First-principles data

MnMg5CaO8 in Immm, (100) slab
functional: r2SCAN
specific surface energy: 2.29 J/m2

CsKIn2F6 in P21/m
functional: r2SCAN+rVV10
volume: 19.4 Å³/atom

Rh2O3(III)-type In2O3
functional: HSE06
theoretical E_g: 2.67 eV
measured: In2O3 (bixbyite): band gap 2.9 eV (direct, dipole-forbidden)

Lu2SrSe4 in Pnma
functional: r2SCAN+rVV10
magnetic moment: 0.00 μ_B/atom

HfPb5Si4O15 in P1
functional: HSE06
theoretical minimum direct band gap: 3.39 eV

Zn9InC10N20 in P1
functional: SCAN
volume: 13.3 Å³/atom

Ru7MnPr16Na7SiO48 in P-1
functional: r2SCAN+U
remark: 4f moments left out; the magnetic order is undecided
site magnetic moment (max.): 3.25 Bohr magnetons
magnetization: 0.02 T
FM stabilisation energy against the most favourable competing order: -5 meV per magnetic atom

sapphire (Al2O3), (0001) slab
functional: r2SCAN
ionization potential: 6.63 eV

AlCuLi in P-3m1, (0001) slab
functional: r2SCAN
WF: 2.70 eV

Au5K in P6/mmm
functional: PBEsol
mean formation energy of a set of vacancies: 0.76 eV

Al3FeNbSc in P-3m1
functional: r2SCAN
enthalpy of formation: -0.41 eV per atom

TiWGe2Sb2 in P4mm
functional: r2SCAN
volume: 18.4 Å³/atom